Simulation summary

compound & space group & case & theory & remark & result \\
\hline
SiO$_2$ & P4$_1$2$_1$2, #92 & mode I cleavage on (101), α-cristobalite structure, cut between atomic planes 0.43 Å apart, with O outermost on both sides & r2SCAN & - & maximum local magnetic moment at a rigid opening of 1.4 Å 0.20 Bohr magnetons; maximum local magnetic moment at a rigid opening of 1.9 Å 0.45 Bohr magnetons; maximum local magnetic moment at a rigid opening of 2.6 Å 0.56 Bohr magnetons; maximum local magnetic moment at a rigid opening of 3.6 Å 0.59 Bohr magnetons; max. atomic magnetic moment (rigid cleavage, fully separated) 0.61 Bohr magnetons \\
alpha-AlF3 & R-3c & Ca on Al's site & DD-RSH-CAM & - & closest calcium–fluorine distance, charge state +1 2.06 angstrom; calcium displacement from the lattice site in the +1 charge state 0.05 angstrom; closest calcium–fluorine distance, charge state 0 2.06 angstrom; calcium displacement from the lattice site in the 0 charge state 0.06 angstrom; closest calcium–fluorine distance, charge state -1 2.10 angstrom; calcium displacement from the lattice site in the -1 charge state 0.00 angstrom \\
β-Si3N4(0001) with 6.0 NH2 and 6.0 NH per nm² & - & reaction N-H* + Si2H6 → N-SiH2(SiH3)* + H2 (first ligand exchange), 1.50 nm² cell & r2SCAN+rVV10 & - & vacuum-referenced highest occupied level of the unreacted slab -4.24 eV; slab LUMO energy relative to vacuum before the reaction step -0.54 eV; change in outward dipole moment per cell from the initial surface to the transition state -0.73 e Å; net Hirshfeld charge on the reacting N centre at the saddle point -0.23 e \\
gaseous Rh(acac)(chd) & - & name: (acetylacetonato)(1,3-cyclohexadiene)rhodium & binary-encounter-Bethe (BEB) theory on G0W0 levels//ωB97X-D3(BJ) & not checked against measurements & Maxwellian electron-impact ionization rate coefficient at T$_e$ = 2 eV 2e-15 m³/s; Maxwellian electron-impact ionization rate coefficient at T$_e$ = 3 eV 1.2e-14 m³/s; Maxwellian electron-impact ionization rate coefficient at T$_e$ = 5 eV 6.4e-14 m³/s; Maxwellian electron-impact ionization rate coefficient at T$_e$ = 10 eV 2.9e-13 m³/s \\
initially bare GaAs(110), after adsorbing 0.7 O per nm² & - & 1.35 nm² cell & HSE06//r2SCAN+rVV10 & a rebuilt layer, which a real surface needn't reach; r2SCAN+rVV10 missed its lab check on level shifts & shift of the vacuum level from the unmodified surface, relative to the potential deep in the slab -0.03 eV \\
SiO$_2$ on (1$\bar{1}$00) GaN & - & O atom (bonded to 1 Si at 1.65 Å and 2 Ga at 1.91 to 2.19 Å; 4.8 Å from the defect's centre; 0.8 Å into the amorphous SiO2 from the interface) at an N vacancy (charge +3; 3.4 Å into the GaN from the interface) in a stack & r2SCAN ΔSCF on HSE06 geometries & atoms' shifts narrowly missed their lab check; one small model of the interface; not converged with the cell's size & ΔE$_B$(O 1s) relative to the same atom in the defect-free system 1.88 eV \\
amorphous Hf2Si2O5N2 & - & reaction Hf-O + HCl → Hf-Cl + H-O of one molecule with one Hf-O bond, at one 2.04 Å bond picked for a low transition state, with the attacked Hf bonded to 2 N and 3 O, and the leaving O to 3 Hf at angles of 100° and 143° to the bond, in the product & r2SCAN+rVV10 & a learned potential made the glass; the molecule splits at another bond first; the attacked bond doesn't fully break & interatomic distance from the attacked Hf center to the leaving-group O 2.24 angstrom; Hf···Cl separation of the attacked centre and the guest molecule's Cl 2.53 angstrom; distance between the Cl of the molecule and the transferred H 2.42 angstrom; distance between the leaving-group oxygen and the transferring hydrogen 0.98 angstrom \\
bare monoclinic HfO2(001) & - & F atom (in F4Mo; bonded to Mo; F-Mo 1.80 Å) of reacted MoF6 (split into F4Mo (on Hf and O) and 2 × F (on Hf)), coverage 0.95 per nm² & r2SCAN on r2SCAN+rVV10 geometries & the surface is metastable, as it has a lower form; other products may be lower; less sure, as electrons probably drifted into a level that the hole pulls down & atoms-in-molecules (AIM) charge on F with the core vacancy present and its charge counted 0.08 e; increase in the adsorbate's Bader electron population with the core hole (an overestimate of the charge transfer) 0.44 \\
clean Ge(001)-2×1 & - & reaction SiHCl3(g) → SiCl3* + H* (dissociative adsorption; SiCl3 goes to the Sn atom and H to the Ge atom) at neighbouring atoms of two dimers in one row (bare Ge and bare Sn), 2.56 nm² cell & HSE06-D3(BJ)//r2SCAN+rVV10 & r2SCAN+rVV10 missed its lab check on barriers & ΔE‡ (from the adsorbed state) 0.74 eV; apparent barrier referenced to separated reactants 0.15 eV; backward reaction barrier 1.39 eV; energetic span δE, max(E$_j$ − E$_i$) with state j after state i 0.74 eV \\
surface-hydroxylated (0001) α-Al$_2$O$_3$ (areal density of bridging OH = 15.3 nm⁻²) & - & N atom (in a molecule with no bond to the surface; bonded to C and N; accepting 2 H bonds from O) of intact adsorbed 1,2,4-triazole, surface coverage 0.73 nm⁻² & r2SCAN ΔSCF on r2SCAN+rVV10 geometries & - & N 1s core ionization energy (relative to the vacuum level of the surface with no adsorbate, calibrated using one experimental peak) 404.41 eV \\
perovskite GdScO3 & - & (111) film at +2% biaxial strain, space group P21/c & PBEsol & not checked against measurements & strain energy referenced to the fully relaxed, stress-free cell 28.9 meV per formula unit; ½(σ$_{11}$ + σ$_{22}$) in the film plane (positive when tensile) 3.0 GPa \\
FE HfO$_2$(111) (Pca2_1) between (111)-oriented chromium plates with no voltage across them & - & body-centred cubic Cr strained onto a film of 6 cation planes, atomically abrupt contacts, single-domain state, zero of polarisation at cubic fluorite & LDA on r2SCAN+rVV10 geometries & the same calculation in HSE06 missed its lab check; the electrode is strained by up to 5.6%; sensitive to spin & electron barrier Φ$_e$ at the interface with negative bound polarization charge 1.10 eV; Φ$_n$ (P pointing toward the interface) 1.49 eV; p-type SBH (polarization away from the interface) 3.22 eV; Schottky barrier for holes Φ$_{Bp}$ (P toward the contact) 2.84 eV \\
SiC & F$\bar{4}$3m, #216 & interstitial F at the core of the 90° Shockley partial dislocation with C core atoms, Burgers vector 1/6⟨112⟩, line along ⟨110⟩, glide plane (111), core structure: glide set, with the double-period reconstruction, one defect per 12.3 Å of line & HSE06 on r2SCAN geometries & not checked against measurements & ground-state charge of the core-segregated defect with E$_F$ at the middle of the band gap 0.00 e; most stable charge state in the bulk with the Fermi level at mid-gap 1 e; charge transition level ε(+1/0) at the dislocation core, relative to the bulk VBM 1.07 eV; charge transition level ε(0/-1) at the dislocation core, relative to the bulk VBM 1.93 eV; +1/-1 charge-state transition energy in the bulk crystal, away from the dislocation, referenced to the bulk valence band edge 1.15 eV \\
slab model of the orthorhombic Pca21 ZrO$_2$ (111) surface (free-standing, 6 cation layers) & - & c as the polar axis, per 1×2 cell of area 92 Å²: 2 Y replacing Zr in the innermost layers, 1 O missing, negative surface decorated with 2 H⁺ and positive surface with as many OH⁻ & r2SCAN+rVV10 & not checked against measurements & mean change on doping in the bond vectors of cation layer 1, counted from the polarization's positive face 0.18 angstrom; mean change on doping in the bond vectors of cation layer 2, counted from the polarization's positive face 0.18 angstrom; mean change on doping in the bond vectors of cation layer 3, counted from the polarization's positive face 0.25 angstrom; mean change on doping in the bond vectors of cation layer 4, counted from the polarization's positive face 0.08 angstrom; mean change on doping in the bond vectors of cation layer 5, counted from the polarization's positive face 0.02 angstrom; mean change on doping in the bond vectors of cation layer 6, counted from the polarization's positive face 0.01 angstrom \\
organosilicate glass (SiCOH) with 25% of the bridging O atoms replaced by CH$_2$ (Si$_{32}$C$_{16}$O$_{48}$H$_{32}$ supercell) & - & reaction Si-O + H2S → Si-SH + H-O of one molecule with one Si-O bond, single site chosen for a low-energy product: bond length 1.62 Å, Si under attack with 4 O neighbors, departing O with 2 Si neighbors and a bond angle of 131° & r2SCAN+rVV10 & the glass is a bond-switching model & theoretical HOMO–LUMO gap at Γ of the initial molecule-free cell 5.43 eV; theoretical supercell band gap at Γ with the unreacted molecule nearby 5.08 eV; theoretical Γ-point band gap of the cell at the transition state 4.38 eV; theoretical cell bandgap at the Γ point after the reaction 4.88 eV \\
aqueous cleavage of the Si-O bond of Si(OH)2-O in the ring Si(OH)2O(SiH2O) (a cluster model of strained SiO2) by two HF & - & explicit solvation by 3 extra waters, 1 molar etchant in preassociated form, associative channel & PBE0-D3(BJ)/SMD//B3LYP-D4 & this method missed its lab check; in ωB97M-V/SMD it lies below a neighboring minimum, so is no barrier from that side & G(TS2) − ΣG(isolated reactants) for Si–O bond breaking with 3 H transfers at 25 °C -12.5 kJ mol⁻¹ \\
SiClN(C(CH$_3$)(NCH(CH$_3$)$_2$))(CH(CH$_3$)$_2$)* → iPr-amd* + SiCl* on Ni/Si-terminated NiSi(010) (axes b < a < c) & - & iPr-amd: N,N'-diisopropylacetamidinate & optB88-vdW//rev-vdW-DF2 & the same calculation in rev-vdW-DF2 missed its lab check; the surface itself rearranges & energy barrier for the surface reaction from the adsorbed initial state 0.41 eV \\
indium gallium oxide (amorphous, 1 In per 1 Ga) & - & In atom (bonded to 5 O at 2.03 to 2.32 Å) (the higher in coupling of 2 such), undefected host, quenched structure no. 7 & HSE06 on r2SCAN geometries & such values missed their lab check, which had only other elements; a learned potential made the glass & C_Q (e²qQ/h) of ¹¹⁵In 175 MHz \\
(2×2)-O/Pt(111), O at 1/4 monolayer in fcc threefold hollows & - & reaction Pt(MeCp)Me3 → C9H15Pt* + H* (dissociative adsorption), 1.07 nm² slab cell & r2SCAN+rVV10 & its electronic state is in doubt & d(H–C) at the TS (bond cleaved) 1.60 angstrom; lower bound on the magnitude of the imaginary frequency at the transition state 898 cm⁻¹ \\
diamond cubic Si & Fd$\bar{3}$m, #227 & Cr$_{i}$–C$_{Si}$, μ$_{tot}$(q = +1) = 5 μB, μ$_{tot}$(q = 0) = 4 μB, q = +1 in a metastable atomic configuration & HSE06 & the pair isn't bound at some charges; such values missed their lab check & energy released on relaxing charge state +1 from the equilibrium geometry of charge state 0 to its own 0.48 eV; mean number of phonons emitted (Huang–Rhys factor) on relaxing in charge state +1 from the charge 0 geometry 19; 1D effective phonon energy ħΩ, charge +1, +1/0 CCD 25 meV; 1D effective phonon energy ħΩ, charge 0, +1/0 CCD 19 meV \\
gaseous VCl3(NiPr2)⁻ & - & triplet, anion of: trichloro(diisopropylamido)vanadium & PBE0-D3(BJ)//ωB97X-D3(BJ) & the singlet is spin-contaminated, so the true gap is probably about twice this & ΔE$_{elec}$(singlet − triplet) 0.52 eV \\
gallium zinc oxide (amorphous, 2 Ga per 1 Zn) & - & Ga atom (neighbours O at 1.81, 1.87 and 1.91 Å; nearest metal Zn at 3.00 Å; 1.74 Å from the defect) with the most spin in its sphere at an O vacancy (charge +1; the missing O was bonded to 2 Ga and 1 Zn; nearest metals Ga at 1.7 Å, Ga at 1.8 Å, Zn at 2.1 Å, Zn at 3.1 Å and Ga at 3.3 Å) & HSE06 on r2SCAN geometries & not checked against measurements; a learned potential made the glass; this method's Ga and In couplings were 30 to 70% too small in two measured radicals; the isotropic part lacks core polarization; this form is never the stable one in HSE06 & A$_{iso}$(⁶⁹Ga) 1654 MHz; smallest-magnitude principal component of the ⁶⁹Ga HFC tensor 1594 MHz; intermediate-magnitude ⁶⁹Ga A-tensor principal component 1595 MHz; largest-magnitude ⁶⁹Ga A-tensor principal component 1772 MHz \\
pristine anatase TiO$_2$(101) & - & Si atom (bonded to 2 N and 2 C) of intact adsorbed SiMe2(NMe2)2, surface coverage 0.86 nm⁻² & HSE06 ΔSCF on r2SCAN+rVV10 geometries & not checked against measurements & Si 2p3/2 CLS w.r.t. Si coordinated to 2 N and 2 C in the free Me2Si(NMe2)2 molecule 1.09 eV \\
protonolysis reaction Si(CH$_3$)$_4$(g) + PH$_3$(g) → CH$_3$Si(CH$_3$)$_2$PH$_2$(g) + CH$_4$(g) & - & - & PBE0-D3(BJ)//ωB97X-D3(BJ) & the same calculation in ωB97M-V missed its lab check on activation energies & enthalpy of the singlet transition state relative to the separated reactants at 298 K 262.9 kJ mol⁻¹ \\